Computed values

DFT (PBEsol) gives GaRh3Sc2 [P-3m1] a calculated electronic band gap of 0.00 eV. DFT (PBEsol) gives AuIn2Zr [P4/mmm] a calculated electronic band gap of 0.00 eV. HSE06 hybrid DFT predicts that the (100) surface of RbKCaH4 [I4mm] (8.8 Å film) has a calculated electronic band gap of 4.02 eV. PBEsol+DMFT gives a (001)-cut slab of O3SiV (about 10 Å thick (on the ordered crystal's own axes), with S for the outermost O) a calculated electronic band gap of 2.03 eV. HSE06 hybrid DFT predicts that MoSe4Sn [Pmmn] has a calculated electronic band gap of 0.00 eV. HSE06 hybrid DFT gives LaPdRuSi2 [I-4m2] a calculated electronic band gap of 0.00 eV. HSE06 hybrid DFT predicts that La3NZn [R-3c] has a calculated electronic band gap of 0.00 eV. PBEsol+D3(BJ) gives HgSe [Pmn21] a calculated electronic band gap of 0.30 eV. In experiments on HgSe (F-43m), the band gap is 0.0 eV (zero-gap material). HSE06 hybrid DFT gives the (1 0 0) face of PdPtZr6 [I4/mmm] (9.3 Å film) a calculated electronic band gap of 0.00 eV. HISS gives Ir2Ni [Immm] a calculated electronic band gap of 0.00 eV. optB86b-vdW predicts that the (11-20) surface of BaLaTe2 [R-3m] (11.6 Å film) has a calculated electronic band gap of 0.00 eV. HSE06 hybrid DFT gives As2Ga2InSb [I-4m2] a calculated electronic band gap of 0.43 eV.